Computed values

crystal  system  functional  remark  change in adsorption energy from the clean surface (positive if weaker) [eV]
CH<sub>2</sub>OH/Ru(0001) precovered with dmpd at a density of 1.3 nm⁻²  1.59 nm² cell, dmpd: 2,4-dimethylpentadienyl  rev-vdW-DF2  this method missed its lab check on clean surfaces; the clean surface's cell may differ in width  0.11
atomic H adsorbed on Co/Si-terminated CoSi(100) precovered with 3.2 Me-amd per nm²  1.56 nm² cell, Me-amd: N,N'-dimethylacetamidinate  optB88-vdW//rev-vdW-DF2  the same calculation in rev-vdW-DF2 missed its lab check on clean surfaces; the layer rearranges into a lower form than its reference; the clean surface's cell may differ in width  -0.16
CH<sub>3</sub>CH(CH<sub>3</sub>)OH adsorbed on the Ir(111) surface with 1.9 preadsorbed EtCp ligands per nm²  1.61 nm² cell  optB88-vdW//rev-vdW-DF2  the same calculation in rev-vdW-DF2 missed its lab check on clean surfaces; the clean surface's cell may differ in width; it binds differently on the clean surface  0.09
atomic Si adsorbed on Ni-terminated δ-Ni2Si(100) (axes b < a < c) precovered with 15.3 Si per nm²  1.05 nm² cell  rev-vdW-DF2  this method missed its lab check on clean surfaces; the surface itself rearranges  0.82
SiHCl<sub>3</sub> adsorbed on Si-terminated TaSi<sub>2</sub>(10-12) precovered with 7.9 Br per nm²  1.53 nm² cell  rev-vdW-DF2  this method missed its lab check on clean surfaces; the surface itself rearranges; an adsorbed state may be short-lived; the layer has a lower arrangement that the search missed; may include a further rebuilding of the surface  0.06
Mo(CH2CHCH2)Cp(CO)2 adsorbed on Mo(321) precovered with 6.6 CO per nm²  1.67 nm² cell  optB88-vdW//rev-vdW-DF2  the same calculation in rev-vdW-DF2 missed its lab check on clean surfaces; an adsorbate's ring lies on the surface, and has nearly left its metal; an adsorbed state may be short-lived  1.64
CH<sub>3</sub>CH<sub>2</sub>O adsorbed on (111)-oriented rhodium after prior adsorption of 1.9 C₅H₅ groups per nm²  1.57 nm² cell  optB88-vdW//rev-vdW-DF2  the same calculation in rev-vdW-DF2 missed its lab check on clean surfaces; the clean surface's cell may differ in width  0.13
adsorbed MoF<sub>6</sub> on tetragonal MoSi<sub>2</sub>(112) (Si termination, 7.3 F/nm² preadsorbed)  1.24 nm² cell  optB88-vdW//rev-vdW-DF2  the same calculation in rev-vdW-DF2 missed its lab check on clean surfaces; the surface itself rearranges; the layer rearranges into a higher form than its reference, and a lower one may exist; a ligand has nearly left the adsorbed molecule; may include a further rebuilding of the surface  1.44
atomic H adsorbed on Al-terminated θ-CuAl2(001) precovered with 2.2 Me-amd per nm²  1.83 nm² cell, Me-amd: N,N'-dimethylacetamidinate  RPBE//rev-vdW-DF2  the same calculation in rev-vdW-DF2 missed its lab check on clean surfaces; the layer has a lower arrangement that the search missed; the clean surface's cell may differ in width  -0.09
Al(CH3)2Cl adsorbed on Al-terminated RuAl(100) precovered with 1.9 chd per nm²  1.61 nm² cell, chd: 1,3-cyclohexadiene  rev-vdW-DF2  this method missed its lab check on clean surfaces; the clean surface's cell may differ in width  -0.05
Ni(Me-amd)2 adsorbed on Al/Ni-terminated NiAl(110) precovered with 5.5 C2H5 per nm²  1.64 nm² cell, Me-amd: N,N'-dimethylacetamidinate  optB88-vdW//rev-vdW-DF2  the same calculation in rev-vdW-DF2 missed its lab check on clean surfaces; the layer rearranges into a lower form than its reference; it binds differently on the clean surface  2.41
NbCl5 adsorbed on Si-terminated NbSi2(10-12) precovered with 3.3 N(CH3)2 per nm²  1.53 nm² cell  rev-vdW-DF2  this method missed its lab check on clean surfaces; the layer rearranges into a higher form than its reference, and a lower one may exist; it may split as it lands; the search may have missed a lower arrangement of the layer  1.03